Computed values

At the r2SCAN+rVV10 level, the band of the O-C stretch of CH3 bonded to O (the 2nd highest in wavenumber of 3 such; one mode per cell) at the reacting site before the step O-Hf(OMe)3* → O-HfH(OMe)2* + H2C=O (earlier: Hf(OMe)4 monomer binds at O-H and loses OMe as MeOH) on (101) surface of α-cristobalite SiO₂ with 4.9 Q³ silanols/nm² (1.6 nm² cell) (remark: not checked against measurements) shows a surface-normal component of the infrared intensity per cell of 50 km/mol.